DFT results

With r2SCAN, harmonic, we obtain for Ti4CO5 [C2/m] a highest phonon at Γ without the LO shift by r2SCAN of 716 cm⁻¹, a most imaginary phonon (negative, or 0 if there is none) by r2SCAN of -147 cm⁻¹, a lowest optical phonon at Γ (negative if imaginary) by r2SCAN of 63 cm⁻¹, a top of the phonon spectrum by r2SCAN of 716 cm⁻¹ and a lowest phonon among the waves that double the cell (negative if imaginary) by r2SCAN of -147 cm⁻¹. Calculations on cubic SrSnO<sub>3</sub> [#221] with r2SCAN, harmonic yield a highest phonon at Γ without the LO shift by r2SCAN of 703 cm⁻¹, a most imaginary phonon (negative, or 0 if there is none) by r2SCAN of -169 cm⁻¹, a frequency of the lowest optical phonon at the zone's centre by r2SCAN (negative if imaginary) of 84 cm⁻¹, a top of the phonon spectrum by r2SCAN of 831 cm⁻¹, a lowest phonon among the waves that double the cell (negative if imaginary) by r2SCAN of -169 cm⁻¹ and a frequency of the octahedra's tilt by r2SCAN (negative if imaginary) of -169 cm⁻¹.